YbNi4P2 (P4_2/mnm), (001) face, 8.8-Å-thick slab
functional: DFT-HSE06
remark: doubtful: it includes the strain energy of another functional's geometry
surface energy: 1.73 J/m2

LaPtSi2 (Cmcm)
functional: PET-MAD-S 1.6 (machine-learned potential)
formation energy: -1.10 eV/atom

NiCu2Zn3 (P-3m1), neutral Zn vacancy (next to 5 Cu and 3 Ni), 36-atom cell
functional: r²SCAN+rVV10
density of states within about 0.4 eV of the Fermi level: 0.355 states/eV per atom

Cd3Zn3S2Se4 (P3m1), neutral Cd-on-Zn antisite (next to 3 S and 1 Se), 48-atom cell
functional: DFT-HSE06
calculated widest gap near the Fermi level: 1.799 eV
calculated gap between filled and empty levels: 1.799 eV

Sr2MgBi2 (Cmc21), (110) surface, 4.7 Å film
functional: DFT-HSE06
ionization energy: 4.02 eV

KIrS2 (R-3m), (11-20) face, 7.4-Å-thick slab
functional: DFT-PBEsol
electron affinity: 3.24 eV

GdCu2Si2 (I4/mmm), (100) surface, 5.9 Å film
functional: DFT-PBEsol
work function: 4.20 eV

Y2VO5 (C2/c), substitutional Fe on the vanadium site, 1 in every 4 substituted
functional: DFT-HSE06
substitution energy: 2.83 eV